compound; space group; case; theory; remark; result
the reaction Ru(acac)3(g) → Ru(s) + 15/4 C2H4(g) + 6 CO(g) + 3/2 CH4(g); -; acac: acetylacetonate; rev-vdW-DF2; this method missed its lab check, putting depositions too far uphill; "electronic reaction energy 8.27 eV; reaction free energy with each gas at 1 bar (200 °C) -0.28 eV; reaction free energy with each gas at 1 bar (300 °C) -1.89 eV; reaction free energy with each gas at 1 bar (400 °C) -3.47 eV"
CuGe6La2; Amm2, No. 38; r²SCAN geometry, b < a < c setting; r2SCAN + spin-orbit coupling + Boltzmann transport with a constant relaxation time; "the same calculation in r2SCAN missed its lab check on Hall coefficients for a constant mean free path; so anisotropic that a polycrystal's value can lie far from the mean"; "ordinary weak-field Hall coefficient at 295 K (negative if electron-like) (field along a) 4.19 ×10⁻¹⁰ m³/C; ordinary weak-field Hall coefficient at 295 K (negative if electron-like) (field along b) 11.5 ×10⁻¹⁰ m³/C; ordinary weak-field Hall coefficient at 295 K (negative if electron-like) (field along c) 2.80 ×10⁻¹⁰ m³/C; ordinary weak-field Hall coefficient at 295 K (negative if electron-like) (averaged over directions) 6.18 ×10⁻¹⁰ m³/C"
gaseous Au(C2H4); -; name: (ethylene)gold; PBE0-D3(BJ)//ωB97X-D3(BJ); not checked against measurements; "vertical ionization energy 7.07 eV; adiabatic ionization energy 6.75 eV; vertical electron affinity 0.82 eV; adiabatic electron affinity (the anion is in loosely held pieces) 1.69 eV; anion vertical detachment energy (the anion is in loosely held pieces) 2.17 eV"
a single Re adatom on Si(111), with one H on each top Si atom; -; including any reaction with the surface; rev-vdW-DF2; "the same calculation in r2SCAN+rVV10 missed its lab check; it reacts with the surface, and a lower structure may well be missing"; binding energy against the free atom (positive if bound) 4.63 eV
amorphous HfO2 with 6.7 OH per nm²; -; "reaction C3H7O* → C3H6 + O* + H* at a full inhibitor layer of isopropanol (bound by iPrOH + OH* → C3H7O* + H2O; 5.0 per nm²), 1.19 nm² cell"; transition-state theory on HSE06-D3(BJ)//r2SCAN+rVV10; "r2SCAN+rVV10 missed its lab check on layers' densities and losses; a lower path may exist; one patch of a glass that a learned potential made; the loss may only thin the layer; with estimated vibrations"; "log10 of the net rate per site in s⁻¹, ignoring competing reactions (150 °C) -11.1; log10 of the net rate per site in s⁻¹, ignoring competing reactions (250 °C) -6.4; log10 of the net rate per site in s⁻¹, ignoring competing reactions (350 °C) -3.3; log10 of the net rate per site in s⁻¹, ignoring competing reactions (450 °C) -1.0"
polar orthorhombic (Pca21) HfO2 with In on 18.8% of the cation sites and compensating vacancies on 4.69% of the O sites; -; cell relaxed to zero stress, single Hf26In6O61 SQS, all units switched together through Pbcm, oxygen penetrating the cation planes; r2SCAN+rVV10; -; "mean travel of the anions relative to the cations 0.788 Å; effective charge of an anion over its travel -1.99 e"
the gas-phase dissociative electron attachment e⁻ + InMe2(O2CH) → InMe2⁻ + O2CH; -; -; CCSD(T)//ωB97X-D3(BJ); not checked against measurements; thermochemical threshold energy at 0 K 3.53 eV
aqueous conversion of [Cu(C2H2O2S)(H2O)2]⁻ (T-shaped, singlet, ligand bound by 1 thiol S) to [Cu(C2H2O2S)(H2O)]⁻ (linear, singlet, ligand bound by 1 thiol S); -; "balanced by liquid water; ligand, in any protonation state: thioglycolate"; ωB97M-V/SMD//B3LYP-D4 with 12 explicit outer waters and a learned potential's vibrations; "not checked against measurements; unsure by about 10 kJ/mol"; standard Gibbs energy change at 25 °C 8.0 kJ/mol
amorphous InGaZnO4 of low density (5.53 g/cm³); -; "Ga atom (bonded to 4 O; 2.92 Å from the defect) at an O vacancy holding one H (charge +1; as H on metal; the missing O was bonded to 2 In and 1 Ga; nearest metals In at 2.0 Å, In at 2.2 Å, Ga at 2.9 Å, Ga at 3.1 Å and Zn at 3.2 Å)"; r2SCAN meta-GGA; "such values missed their lab check; a learned potential made the glass; the sign means little, as η is near 1"; "quadrupole coupling C_Q of ⁷¹Ga -12.9 MHz; field-gradient asymmetry η 0.97"
near-interfacial oxygen vacancy in the Al2O3/Al0.25Ga0.75N(0001) system; -; interface 2 between Al0.25Ga0.75N (N face, (000-1)) and amorphous Al2O3, 3.2 Å into the Al2O3, 3 Al nearest neighbours; HSE06 hybrid DFT; "one site in one model; this method missed its lab check"; "transition level above valence band of Al0.25Ga0.75N (+1/0) 3.42 eV; transition level below conduction band of Al0.25Ga0.75N (+1/0) 0.29 eV; transition level above valence band of amorphous Al2O3 (+1/0) 4.20 eV; transition level below conduction band of amorphous Al2O3 (+1/0) 1.24 eV"
sinoite (disilicon dinitride oxide); -; N–H complex (N(O)–H(i)), charge +1, spin 1/2, about Cs symmetry, nucleus: Si with 1 O at 1.62 Å and 3 N at 1.71 to 1.74 Å, 3.64 Å from the atom with the most spin, mean of 2 alike; r2SCAN on HSE06 geometries; the isotropic part lacks core polarization; "isotropic ²⁹Si hyperfine coupling a 6.41 MHz; axial ²⁹Si hyperfine coupling b (A∥ = a + 2b) -0.12 MHz"
gas-phase dissociative ionization e⁻ + SiH(NsBu2) → SiH⁺ + NsBu2 + 2 e⁻; -; -; ωB97M-V//ωB97X-D3(BJ); not checked against measurements; thermochemical threshold energy at 0 K 11.74 eV
Ga3Ni5; Cmmm, No. 65; (011) top surface, in-plane current perpendicular to [100], single crystal, fully diffuse surfaces, setting with a < b; r2SCAN + a Boltzmann size-effect model; "not checked against measurements; its bulk resistivity comes from a calculation that missed its lab check"; "thin-film resistivity at 295 K (5 nm thick) 30.1 μΩ cm; thin-film resistivity at 295 K (10 nm thick) 23.2 μΩ cm; thin-film resistivity at 295 K (20 nm thick) 19.4 μΩ cm"
amorphous SiO2 with 4.1 OH/nm²; -; "trimethylaluminium adsorbed on a full inhibitor layer of (dimethylamino)trimethylsilane (bound by SiMe3(NMe2) + H* → SiC3H9* + C2H7N; 2.8 per nm²), less one molecule per cell,, 1.45 nm² supercell"; transition-state theory on rev-vdW-DF2//r2SCAN+rVV10; "not checked against measurements; one patch of a glass that a learned potential made; the slab has a lower form; with estimated vibrations"; "Arrhenius activation energy of molecular desorption (250 °C) 0.73 eV; log10 of the rate constant of molecular desorption in s⁻¹ (150 °C) 10.5; log10 of the rate constant of molecular desorption in s⁻¹ (250 °C) 12.1"
Ag at the coincidence interface of Ru(0001) with β-Si3N4(0001); -; one solute atom per 1.58 nm², matched at 25:3 surface cells, rotated by 30°, Si3N4 strained by 2.6% and 2.6%; r2SCAN meta-GGA; "not checked against measurements; an idealized interface, with no sites tried inside the Si3N4; may not be fully relaxed"; free-surface segregation energy from a substitutional site in bulk Ru (negative if bound) (solute on the Ru fracture surface) -1.92 eV
aluminum antimonide (AlSb); -; Co at the Al position (CoAl); r2SCAN+rVV10; -; "Bader charge of the Co atom (defect charge 0) 0.27 e; Bader charge of the Co atom (defect charge -1) 0.32 e; Bader charge of the Co atom (defect charge -2) 0.14 e"
reaction Al(CH3CH(CH2)CH3)2(EtCp)* → Al(CH3CH(CH2)CH3)2* + (EtCp)* on Al/Ir-terminated IrAl(110); -; -; r2SCAN+rVV10//rev-vdW-DF2; "the same calculation in rev-vdW-DF2 missed its lab check; no saddle was found on the path"; "energy of the proposed path's top above the adsorbed reactant 0.77 eV; energy of the proposed path's top relative to the gas-phase reactant -3.20 eV"
gas-phase dissociation AlHPh → AlH + Ph; -; -; ωB97M-V//ωB97X-D3(BJ); not checked against measurements; bond dissociation energy at 0 K 2.27 eV
amorphous Al2O3 with 7.2 OH/nm²; -; "reaction WF6 → WF5* + F* at a full inhibitor layer of aniline (bound by aniline + OH* → C6H6N* + H2O; 4.5 per nm²), less one molecule per cell,, 1.11 nm² supercell"; r2SCAN+rVV10; "not checked against measurements; an unconfirmed saddle; one patch of a glass that a learned potential made; the slab has a lower form"; "transition-state energy (relative to the separated reactants) 0.78 eV; activation barrier (from the adsorbed state) 1.68 eV; shift of the transition-state energy by the inhibitor (inhibited less uninhibited surface, each at its best site) 2.24 eV"
gas-phase dissociative electron attachment e⁻ + NbO(OMe) → NbO + OCH3⁻; -; -; ωB97M-V//ωB97X-D3(BJ); not checked against measurements; thermochemical threshold energy at 0 K 2.71 eV
cyclo-C(CH2CH3)CH2CH2CH2CHCH adsorbed on Mo(111); -; -; rev-vdW-DF2; this method missed its lab check; formation energy (against CH4(g) and H2(g)) 4.98 eV
Ge–Te oxidation by H2O2(aq) in GeTe modeled as the GeH2(OH)-TeGeH3 cluster; -; multistep oxidation in 1 M etchant with 3 extra explicit solvent waters; ωB97M-V/SMD//B3LYP-D4; "this method missed its lab check; B3LYP-D4 and ωB97M-V disagree, so the saddle may be misplaced; probably too high, as this functional overestimates saddles with a long O-O bond"; "Gibbs energy barrier at 25 °C (largest rise from the reactants or any minimum reached first) 121.7 kJ/mol; log10 of the Eyring rate per bond in s⁻¹ (25 °C, 1 mol/L of etchant) -8.5; log10 of the second-order Eyring rate constant per bond in L mol⁻¹ s⁻¹ (25 °C, dilute limit) -8.5"
amorphous InGaZnO4 with an amorphous SiO2 overlayer; -; "added Cl atom (bonded to 1 Si at 2.14 Å and 1 Ga at 2.57 Å with an angle of 112°; 0.6 Å into the amorphous InGaZnO4 from the interface) at an O vacancy with added Cl (charge +1; 0.6 Å into the amorphous InGaZnO4 from the interface) in a stack"; r2SCAN ΔSCF on HSE06 geometries; "atoms' shifts narrowly missed their lab check; one small model of the interface; includes a wider rearrangement of the stack"; core-level Cl 2p3/2 binding energy (from the valence band maximum of amorphous InGaZnO4, calibrated to one measured line) 198.02 eV
the reaction CH3OH* → CH2OH* + H* on Rh(111) precovered with 9.9 CO per nm²; -; 1.01 nm² cell; harmonic transition-state theory on RPBE//rev-vdW-DF2; "the barrier may be too high, as the path starts above the reactants' lowest state; any barrier to entering the layer is left out"; log10 of the reaction probability per collision from the gas (300 °C, if the layer doesn't block it) -15.1
porous organosilica glass (SiCOH) with Me/Si = 2/3 (simulation cell: Si27C18O45H54); -; one He atom; r2SCAN on r2SCAN+rVV10 geometries; "not checked against measurements; the glass is a bond-switching model"; solution energy at the lowest site (from the free gas, negative if bound, median over 5 cells) 0.00 eV
cobalt (Co); P63/mmc, No. 194; isolated [10-10] nanowire with a diameter of 0.93 nm, made, 28 atoms in one repeat length; r2SCAN on rescaled PBEsol geometries; -; "largest atomic magnetic moment 2.04 μB; lowest atomic magnetic moment (negative if opposed to the largest) 1.82 μB; net sum of the atomic magnetic moments (per 28-atom cell) 53.28 μB"
uncovered (111) face of CoSi2 with a terminal silicon–cobalt–silicon trilayer; -; "C atom (in CO; bonded to O, and to Co of the surface) of reacted Co(CO)3(NO) (split into C2CoNO3 (on Co and Si) and CO (on Co)), 0.91 nm⁻² coverage"; r2SCAN ΔSCF on r2SCAN+rVV10 geometries; "not checked against measurements; other products may be lower"; "core-level C 1s binding-energy shift (relative to C bonded to O and Co in gaseous Co(CO)3(NO), after adding the adsorbate-free surface's work function) -2.59 eV; initial-state part of the C 1s shift (relative to C bonded to O and Co in gaseous Co(CO)3(NO), after adding the adsorbate-free surface's work function) 0.46 eV; final-state (screening) part of the C 1s shift (relative to C bonded to O and Co in gaseous Co(CO)3(NO), after adding the adsorbate-free surface's work function) -3.05 eV"
cyclo[C(CH2CH3)CH2CH2CH2CH](ads) → cyclo[C(CH2CH3)CH2CH2CHCH](ads) + H(ads) over Si-terminated NiSi2 (111); -; -; r2SCAN+rVV10//rev-vdW-DF2; not checked against measurements; reaction energy (each species adsorbed separately) -0.02 eV
beta-silicon nitride; -; Re at the Si position (ReSi), total magnetic moment 0 μB for q = -1 and 1 μB for q = -2, metastable configuration at q = -1; r2SCAN meta-GGA; one charge is never the lowest (negative U); "mass-weighted displacement ΔQ between the charge states (-1/-2) 2.42 amu^½ Å; largest displacement of an atom between the charge states (-1/-2) 0.16 Å"
gas-phase ligand-exchange reaction Ta(CH3)3Cl2 + SiH2Cl2 → Ta(CH3)2Cl3 + SiH2ClCH3; -; -; ωB97X-D3(BJ); -; "reaction entropy at 298 K and 1 bar 4.4 J/(mol K); zero-point contribution to the reaction enthalpy 4.2 kJ/mol"
gas-phase dissociation BCl2(NHtBu) → BCl(NHtBu) + Cl; -; -; B2GP-PLYP-D3(BJ)//ωB97X-D3(BJ); not checked against measurements; bond dissociation energy at 0 K 5.04 eV
polar orthorhombic (Pca21) HfO2 with Zn on 9.38% of the cation sites and compensating vacancies on 4.69% of the O sites; -; zero stress, one Hf29Zn3O61 special quasirandom structure (SQS); r2SCAN+rVV10; not checked against measurements; "Hill bulk modulus 205 GPa; Hill shear modulus 92 GPa"